Task: estimate the r2SCAN+rVV10//rev-vdW-DF2 result for the H-transfer step from adsorbed CH2C(CH2)O to the Ru(10-15) surface, CH2C(CH2)O* → CH2C(CH)O* + H* (remark: not checked against measurements).
Answer: reaction energy with each species adsorbed separately -0.25 eV